Simulation summary

Crystal & Case & Theory & Remark & Initial-state Zn 1s binding-energy shift (relative to its element's mean in the defect-free film) [eV] & Initial-state Zn 1s binding-energy shift (relative to the same atom without the defect) [eV] \\
\hline
amorphous In-Ga-Zn oxide (In:Ga:Zn = 1:3:6) & Zn atom (with a share of the trapped electrons; neighbours O at 1.99, 2.00 and 2.07 Å; nearest metal Zn at 2.50 Å; 1.88 Å from the defect) at an O vacancy (charge 0; the missing O was bonded to 1 Ga and 3 Zn; nearest metals Zn at 1.5 Å, Zn at 1.6 Å, Zn at 1.9 Å, Ga at 2.6 Å and Zn at 3.1 Å) & r²SCAN & not checked against measurements; a learned potential made the glass; includes a lasting rearrangement of the glass; with the core hole its sign may differ & 0.51 & 0.33 \\
amorphous InGaZnO4 & Zn atom (bonded to 5 O; to 4 O without the defect; 3.46 Å from the defect) at interstitial H (charge -1; as H on metal; nearest metals Zn at 1.7 Å, In at 1.9 Å, Zn at 2.7 Å, In at 2.9 Å and Ga at 3.3 Å) & r²SCAN & not checked against measurements; a learned potential made the glass; usually not the lowest form at this charge; includes a lasting rearrangement of the glass; without the cell's charged background, about 0.2 eV higher per unit of positive charge; with the core hole its sign may differ & 0.12 & -0.15 \\
amorphous In-Ga-Zn oxide (In:Ga:Zn = 5:1:6) & Zn atom (bonded to 4 O; 3.92 Å from the defect) at an O vacancy (charge +2; the missing O was bonded to 4 In; nearest metals In at 1.8 Å, In at 2.2 Å, In at 2.2 Å, In at 2.8 Å and In at 3.6 Å) & r²SCAN & not checked against measurements; a learned potential made the glass; includes a lasting rearrangement of the glass; without the cell's charged background, about 0.2 eV higher per unit of positive charge; with the core hole its sign may differ & 0.35 & 0.27 \\
amorphous ternary oxide containing indium and zinc in a mole ratio of 1 to 3 & Zn atom (bonded to 5 O; 3.05 Å from the defect) at interstitial H (charge +1; as a hydroxyl; nearest metals Zn at 2.2 Å, Zn at 2.3 Å, In at 2.7 Å, In at 2.8 Å and Zn at 2.9 Å) & r²SCAN & not checked against measurements; a learned potential made the glass; without the cell's charged background, about 0.2 eV higher per unit of positive charge; with the core hole its sign may differ & 0.09 & 0.08 \\
amorphous ternary oxide containing gallium and zinc in a mole ratio of 1 to 5 & Zn atom (bonded to 4 O; 3.73 Å from the defect) at an O vacancy holding one H (charge -1; as H on metal; the missing O was bonded to 4 Zn; nearest metals Zn at 1.4 Å, Zn at 1.6 Å, Zn at 1.8 Å, Zn at 2.2 Å and Zn at 3.6 Å) & r²SCAN & not checked against measurements; a learned potential made the glass; metals trap two of the electrons, and in HSE06 such forms are almost never as stable as charge +1; without the cell's charged background, about 0.2 eV higher per unit of positive charge; with the core hole its sign may differ & 0.05 & -0.05 \\
In-Ga-Zn oxide (amorphous, 1:1:4 metal atomic ratio) & Zn atom (bonded to 4 O; to 5 O without the defect; 2.48 Å from the defect) at an O vacancy (charge +2; the missing O was bonded to 1 In and 3 Zn; nearest metals In at 1.6 Å, Zn at 2.5 Å, Zn at 2.5 Å, Zn at 2.7 Å and Ga at 3.0 Å) & r²SCAN & not checked against measurements; a learned potential made the glass; without the cell's charged background, about 0.2 eV higher per unit of positive charge; with the core hole its sign may differ & 0.17 & 0.18 \\